Calculated properties

compound  symmetry  case  theory  remark  result
hexagonal V2CP  P6_3/mmc, hexagonal  on the lattice of Nb2CP  LAK  -  D(E) averaged from about 0.2 eV below to about 0.2 eV above E_F 0.606 states/eV per atom
tetragonal KLaRu2O6  P4/mmm, tetragonal  -  optB88-vdW  -  D(E) averaged from about 0.2 eV below to about 0.2 eV above E_F 0.736 states/eV per atom; electron spin polarization in an energy window around E_F 8.95 %; maximum local spin moment 0.233 μB
cubic La3ScN  Pm-3m, cubic  -  WC  -  D(E) averaged from about 0.2 eV below to about 0.2 eV above E_F 1.108 states/eV per atom
MgFeO3  R-3  +2% uniaxial strain along [0001]  PBEsol  -  D(E) averaged from about 0.2 eV below to about 0.2 eV above E_F 0.567 states/eV per atom; electron spin polarization in an energy window around E_F -100 %; maximum local spin moment 1.589 μB; ΔE vs. the undeformed cell 2.456 meV per atom; uniaxial tensile stress (negative in compression) 4.227 GPa
NbC  P-6m2  -  PBEsol  -  D(E) averaged from about 0.2 eV below to about 0.2 eV above E_F 0.802 states/eV per atom; mean carrier speed at the Fermi energy 3.737 10⁵ m/s
fcc zinc  -  -  SCAN  -  D(E) averaged from about 0.2 eV below to about 0.2 eV above E_F 0.294 states/eV per atom
CrZr2N3  I4/mmm  -  WC  -  D(E) averaged from about 0.2 eV below to about 0.2 eV above E_F 0.337 states/eV per atom; electron spin polarization in an energy window around E_F 3.27 %; maximum local spin moment 2.611 μB
tetragonal CuO4I  I-42m, tetragonal  on the lattice of AgO4I  PBE+D3(BJ)  doubtful  D(E) averaged from about 0.2 eV below to about 0.2 eV above E_F 0.224 states/eV per atom
rhombohedral Rh2Se3  R-3c, rhombohedral  at 1.5 GPa  vdW-DF2  doubtful  D(E) averaged from about 0.2 eV below to about 0.2 eV above E_F 0.156 states/eV per atom
trigonal W2N (ditungsten nitride)  P-31m, trigonal  -1% biaxial strain in the (0001) plane  PW91  doubtful  D(E) averaged from about 0.2 eV below to about 0.2 eV above E_F 0.590 states/eV per atom
Hf2ZrTiSi4  Pm  +4.5% biaxial strain in the (001) plane, other dimensions held  PBEsol  -  D(E) averaged from about 0.2 eV below to about 0.2 eV above E_F 0.299 states/eV per atom; ΔE vs. the undeformed cell 68.58 meV per atom; mean biaxial stress (tension positive) 13.56 GPa
NbWS4  P-6m2  -  PBE  -  D(E) averaged from about 0.2 eV below to about 0.2 eV above E_F 0.415 states/eV per atom